Calculated properties

KNbO(P₂O₇) (P2₁/c)
functional: r²SCAN
rigidity modulus: 19 GPa
Young modulus: 49 GPa

MgZnSnO₄ (Imma)
functional: r²SCAN+rVV10
rigidity modulus: 75 GPa
Young modulus: 195 GPa

Ga4Se3S (P21/m)
functional: r²SCAN+rVV10
rigidity modulus: 20 GPa
Young modulus: 50 GPa

Ni₄CoO₈ (C2/m)
functional: r²SCAN+U
rigidity modulus: 72 GPa
Young modulus: 182 GPa

Li₂Tl₂GeTe₄ (Fmm2)
functional: r²SCAN+rVV10
rigidity modulus: 13 GPa
Young modulus: 33 GPa

Ba₄Sn₉Bi₃ (P6₃/mmc)
functional: r²SCAN+rVV10
rigidity modulus: 19 GPa
Young modulus: 48 GPa

stannite-type Cu₂MgSnSe₄
functional: r²SCAN
rigidity modulus: 22 GPa
Young modulus: 59 GPa

Sb₃TeSe₃ (I4̄3m)
functional: r²SCAN+rVV10
rigidity modulus: 11 GPa
Young modulus: 30 GPa

stishovite (SiO2) (P42/mnm)
functional: r²SCAN
rigidity modulus: 226 GPa
Young modulus: 546 GPa
experiment: shear modulus 220 GPa (stishovite (rutile structure), 298 K, isotropic average), Young's modulus 536.2 GPa (stishovite)

CuZn₃InS₅ (P1)
functional: r²SCAN+rVV10
rigidity modulus: 31 GPa
Young modulus: 83 GPa

Zr₈Sn₄CN₃ (P3̄m1)
functional: r²SCAN
rigidity modulus: 80 GPa
Young modulus: 202 GPa

macedonite (PbTiO₃)
functional: r²SCAN+rVV10
rigidity modulus: 53 GPa
Young modulus: 133 GPa
experiment: Young's modulus 81 GPa (298 K)

Ba₃Sc₂WO₉ (P3̄m1)
functional: r²SCAN
rigidity modulus: 90 GPa
Young modulus: 223 GPa

Na2Mn3O7 (P-1)
functional: r²SCAN
rigidity modulus: 32 GPa
Young modulus: 84 GPa

MgZn₄S₅ (Cmc2₁)
functional: r²SCAN
rigidity modulus: 31 GPa
Young modulus: 82 GPa

LiNb₂B₆ (P6/mmm)
functional: r²SCAN+rVV10
rigidity modulus: 229 GPa
Young modulus: 524 GPa

Hf₅C₄N (C2/m)
functional: r²SCAN
rigidity modulus: 205 GPa
Young modulus: 485 GPa

Ca₄Ni₂RuC₅ (C2/m)
functional: r²SCAN
rigidity modulus: 31 GPa
Young modulus: 83 GPa

Ba₄Sn₂Bi₅ (P2/m)
functional: r²SCAN+rVV10
rigidity modulus: 17 GPa
Young modulus: 45 GPa

LaYAl₄ (F4̄3m)
functional: r²SCAN
rigidity modulus: 51 GPa
Young modulus: 125 GPa

Li3Pd4 (R-3)
functional: r²SCAN+rVV10
rigidity modulus: 28 GPa
Young modulus: 78 GPa

SrCaCoN₂ (C2/m)
functional: r²SCAN
rigidity modulus: 26 GPa
Young modulus: 67 GPa

Ca₂Au₁₀Bi₃ (R3m)
functional: r²SCAN+rVV10
rigidity modulus: 28 GPa
Young modulus: 77 GPa

NaLa5Te8 (I-4)
functional: r²SCAN
rigidity modulus: 24 GPa
Young modulus: 62 GPa

LaB3O6 (C2/c)
functional: r²SCAN
rigidity modulus: 56 GPa
Young modulus: 147 GPa

Ca₆HfS₈ (Fm3̄m)
functional: r²SCAN
rigidity modulus: 38 GPa
Young modulus: 92 GPa

La₃AlO (Pm3̄m)
functional: r²SCAN+rVV10
rigidity modulus: 42 GPa
Young modulus: 106 GPa

L12 Ni₃Ga
functional: r²SCAN
rigidity modulus: 91 GPa
Young modulus: 237 GPa

Li₂ZnSnSe₄ (I4̄)
functional: r²SCAN+rVV10
rigidity modulus: 16 GPa
Young modulus: 43 GPa

Ba3In2O5Cl2 (I4/mmm)
functional: r²SCAN+rVV10
rigidity modulus: 38 GPa
Young modulus: 98 GPa

Li₃CaGa₂ (Cmcm)
functional: r²SCAN
rigidity modulus: 21 GPa
Young modulus: 51 GPa

BiCuPdS₃ (P2₁2₁2₁)
functional: r²SCAN
rigidity modulus: 23 GPa
Young modulus: 61 GPa